Formula  Symmetry  Case  Method  Remark  Result
rhombohedral Zn5S3SeTe  No. 160  (0001) biaxial strain, ε = -2.4%  Stillinger-Weber (force field)  -  energy relative to the unstrained cell 15.56 meV/atom; mean in-plane stress, positive in tension -4.595 GPa
MgLa2TiO6  P21/c  +3% biaxial strain in the (001) plane, other dimensions held  PET-MAD-S 1.6 (machine-learned potential)  -  energy relative to the unstrained cell 21.89 meV/atom; mean in-plane stress, positive in tension 9.012 GPa
trigonal Pt4TiTe6Se4  No. 156  (0001) biaxial strain, ε = +1.2%  rev-vdW-DF2  -  energy relative to the unstrained cell 3.000 meV/atom; mean in-plane stress, positive in tension 1.634 GPa
Zn2SSe  R3m  +0.75% uniaxial strain along [1-100]  PBE  -  energy relative to the unstrained cell 0.235 meV/atom; uniaxial stress, positive in tension 0.612 GPa
cubic CaB6  No. 221  -2.25% [001] uniaxial strain  LDA  -  energy relative to the unstrained cell 7.346 meV/atom; uniaxial stress, positive in tension -10.85 GPa
zinc-blende GaP  F-43m  +0.8% biaxial strain in the (001) plane  MACE-MPA-0 (machine-learned potential)  -  energy relative to the unstrained cell 0.998 meV/atom; mean in-plane stress, positive in tension 0.953 GPa
trigonal ZnCdSSe  No. 156  -1.6% [0001] uniaxial strain  Stillinger-Weber (force field)  -  energy relative to the unstrained cell 1.972 meV/atom; uniaxial stress, positive in tension -1.710 GPa
cubic RuO4  -  (111) biaxial strain, ε = -1.2%  r2SCAN+D3(BJ)  -  energy relative to the unstrained cell 0.879 meV/atom; mean in-plane stress, positive in tension -0.488 GPa
BiSeBr  Pnma  +1.6% uniaxial strain along [100]  LDA  -  energy relative to the unstrained cell 0.338 meV/atom; uniaxial stress, positive in tension 0.238 GPa
rhombohedral Ag  No. 166  ε = +3% along [1-100], all other strain components zero  PBEsol  doubtful  energy relative to the unstrained cell 7.659 meV/atom
rhombohedral GaAlInYO6  No. 146  under biaxial strain of +1% in the (0001) plane, other dimensions fixed  r²SCAN  -  energy relative to the unstrained cell 3.443 meV/atom; mean in-plane stress, positive in tension 5.044 GPa
rhombohedral Al2InGa2N5  No. 160  (0001) biaxial strain, ε = +2%  SevenNet-l3i5 (machine-learned potential)  -  energy relative to the unstrained cell 11.59 meV/atom; mean in-plane stress, positive in tension 9.064 GPa